Computed values

Within EAM (force field), B2 TiCu in Pm-3m (started as CsCl type) is found to have a total energy with respect to the CuPt structure type of -74.54 meV per atom.
L10 FeNi was studied in PET-OMat-S (machine-learned potential), where its total energy with respect to the CuPt structure type equals -56.36 meV per atom.